Calculated properties

At the GGA-PBEsol level, cubic O$_{3}$PbTi (space group Pm-3m) (started as Pmmm) shows an energy relative to the Pm-3m structure of 0.01 meV/atom.